InGaAl2P4 in Amm2, +0.5% biaxial strain in the (001) plane by r2SCAN => strain energy 0.417 meV/atom, average in-plane stress (tensile positive) 0.637 GPa
CuCNTe in P63mc by PBEsol => average high-frequency dielectric constant 5.434, long-wavelength refractive index n∞ averaged over polarisation directions 2.331